GGA-PBEsol run on (111) Cs2MnBr6 surface (Fm-3m, No. 225), 12.2 Å film finished: magnetic moment = 0.33 μB per atom
HSE06+D3(BJ) run on CuRuBr6 (C2/m, No. 12), 2D form, 2 layers finished: magnetic moment = 0.38 μB per atom
GGA-PBEsol run on Co2Ag2Cu3 (C2/m), (001) surface, 11.8 Å film finished: magnetic moment = 0.48 μB per atom
r²SCAN run on (11-20) Co2PdNi4 surface (R-3m, No. 166), 3.8 Å film finished: magnetic moment = 1.10 μB per atom
GGA-PBEsol run on Nb7Mn6 (R-3m), (10-11) surface, 4.2 Å film finished: magnetic moment = 0.56 μB per atom
GGA-PBEsol run on U2AsN2 (P-3m1), (11-20) surface, 3.8 Å film finished: magnetic moment = 0.60 μB per atom
HSE12 run on (001) Fe2GeO5 surface (Cmcm, No. 63), 14.2 Å film finished: magnetic moment = 1.08 μB per atom
r²SCAN+rVV10 run on Fe3GeTe2 (FGT) (P6_3/mmc, No. 194), 2D form, 2 layers finished: magnetic moment = 1.17 μB per atom
DFT-LDA run on Ni5Ge (Cmmm, No. 65) finished: magnetic moment = 0.13 μB per atom
AM05 run on Pd2NiAu (R-3m, No. 166) finished: magnetic moment = 0.31 μB per atom
DFT-LDA run on IrCoCuAl, (110) film, about 8 Å thick, with Ni for the outermost Al finished: magnetic moment = 0.55 μB per atom
DFT-LDA run on IrCo2Al, film, in (110) orientation,, about 7 Å thick, with Ag for the outermost Al finished: magnetic moment = 0.33 μB per atom